First-principles data

PBE0 gives orthorhombic YScAl₂N₄ (Pmm2) (-2.25% (100) biaxial strain) a calculated band gap of 2.61 eV. PW91 gives tetragonal ordered Ta₀.₅Nb₀.₅C (P4/mmm) a calculated band gap of 0.00 eV. HSE06@PBE gives cubic ordered Mg₀.₇₅Cd₀.₂₅O (Pm-3m) (+1% (001) biaxial strain) a calculated band gap of 2.55 eV. DFT (LDA) gives rhombohedral Li₂TiWF₁₂ (R-3m) (-1.5% (0001) biaxial strain) a calculated band gap of 2.28 eV.